Task: estimate the DFT (PBEsol) result for the (10-10) surface of ZnTe in P63mc (3.7 Å film).
Answer: mean NN distance 2.559 Å, slab thickness d between the centres of the outermost atoms 2.479 Å and separation of the closest pair of atoms 2.557 Å

Q: What does DFT (PBE) give for the (010) surface of CuSn4 in Ccce (6.0 Å film)?
A: The mean NN distance is 2.761 Å, the slab thickness d between the centres of the outermost atoms is 2.800 Å and the separation of the closest pair of atoms is 2.761 Å.

Task: estimate the DFT (PBEsol) result for yttrium dodecaboride (001) in #225 (3.7 Å thick film).
Answer: mean NN distance 1.738 Å, slab thickness d between the centres of the outermost atoms 2.450 Å and separation of the closest pair of atoms 1.650 Å

Task: estimate the DFT (PBEsol) result for TaWMo (110) in #107 (9.0 Å thick film).
Answer: mean NN distance 2.665 Å, slab thickness d between the centres of the outermost atoms 6.708 Å and separation of the closest pair of atoms 2.620 Å

Q: What does DFT (PBE) give for W2FeB2 (100) in #71 (11.1 Å thick film) (remark: doubtful)?
A: The mean NN distance is 2.070 Å, the slab thickness d between the centres of the outermost atoms is 9.536 Å and the separation of the closest pair of atoms is 1.750 Å.

Task: estimate the DFT (PBEsol) result for the (010) surface of WMo in Cmmm (6.7 Å film).
Answer: mean NN distance 2.661 Å, slab thickness d between the centres of the outermost atoms 4.309 Å and separation of the closest pair of atoms 2.655 Å

Task: estimate the DFT (PBEsol) result for the (11-20) surface of CdHgZn3S5 in R3m (3.9 Å film).
Answer: mean NN distance 2.282 Å, slab thickness d between the centres of the outermost atoms 2.702 Å and separation of the closest pair of atoms 2.238 Å

Q: What does DFT (PBE) give for lithium nickel oxide (001) in #141 (4.2 Å thick film)?
A: The mean NN distance is 1.952 Å, the slab thickness d between the centres of the outermost atoms is 2.573 Å and the separation of the closest pair of atoms is 1.894 Å.

Q: What does DFT-LDA give for RbGaF4 (100) in #119 (7.4 Å thick film)?
A: The mean NN distance is 1.992 Å, the slab thickness d between the centres of the outermost atoms is 6.490 Å and the separation of the closest pair of atoms is 1.830 Å.

Task: estimate the DFT-LDA result for Ga2AlP3 (11-20) in #156 (5.7 Å thick film).
Answer: mean NN distance 2.320 Å, slab thickness d between the centres of the outermost atoms 4.230 Å and separation of the closest pair of atoms 2.299 Å

Task: estimate the DFT (PBEsol) result for CoPd (11-20) in #166 (5.3 Å thick film).
Answer: mean NN distance 2.432 Å, slab thickness d between the centres of the outermost atoms 4.045 Å and separation of the closest pair of atoms 2.342 Å

Task: estimate the r2SCAN meta-GGA result for PtCu2 (001) in #11 (12.8 Å thick film).
Answer: mean NN distance 2.559 Å, slab thickness d between the centres of the outermost atoms 10.60 Å and separation of the closest pair of atoms 2.545 Å

Q: What does DFT (PBEsol) give for orthorhombic platinum silicide (100) in #62 (8.4 Å thick film)?
A: The mean NN distance is 2.386 Å, the slab thickness d between the centres of the outermost atoms is 7.306 Å and the separation of the closest pair of atoms is 2.350 Å.

Task: estimate the DFT (PBE) result for the (001) surface of TiGe2O6 in C2 (11.7 Å film).
Answer: mean NN distance 1.751 Å, slab thickness d between the centres of the outermost atoms 9.502 Å and separation of the closest pair of atoms 1.718 Å

Task: estimate the DFT (PBEsol) result for ruthenium dioxide (110) in #141 (5.4 Å thick film).
Answer: mean NN distance 1.878 Å, slab thickness d between the centres of the outermost atoms 3.809 Å and separation of the closest pair of atoms 1.861 Å

Task: estimate the DFT (PBE) result for CoNiSi2As2 (11-20) in #160 (8.2 Å thick film).
Answer: mean NN distance 2.336 Å, slab thickness d between the centres of the outermost atoms 6.108 Å and separation of the closest pair of atoms 2.260 Å